| Crystal | Symmetry | Method | Density [g/cm³] | Mean distance to the nearest neighbour [Å] | Lattice constant a [Å] | Lattice constant b [Å] | Lattice constant c [Å] | Mean distance from As to its 4 nearest neighbours [Å] |
|---|---|---|---|---|---|---|---|---|
| ordered ZnSiPSb0.5As0.5 | P1 | r²SCAN | 4.312 | 2.339 | 5.597 | 5.624 | 6.690 | 2.434 |